With GGA-PBEsol, we obtain for a (11-20)-oriented Co3Ge2 surface (space group No. 187) (slab thickness = 7.8 Å) a magnetic moment of 0.44 μB per atom.